Calculated properties

VFeCoGa (F-43m), (001) biaxial strain, ε∥ = +1.6%, ε⊥ = 0 by DFT-PBEsol => lowest zone-center optical phonon frequency (negative if imaginary) 190.7 cm-1
MgHgBeS3 (Imm2), -1.5% biaxial strain in the (001) plane by PET-OMAD-S (machine-learned potential) (remark: without LO-TO splitting) => highest optical phonon frequency at Γ 544 cm-1
AgCu2AsTe4 (I-42m), +1.6% biaxial strain in the (001) plane, other dimensions held by MS0 => average DOS within approximately ±0.2 eV of the Fermi level 0.243 states/eV per atom
Zr3S4Te2 (P-3m1), -0.5% (0001) biaxial strain by DFT (LDA) => average DOS within approximately ±0.2 eV of the Fermi level 0.281 states/eV per atom, strain energy per atom 0.417 meV atom⁻¹, avg. in-plane stress (+ = tension) -0.551 GPa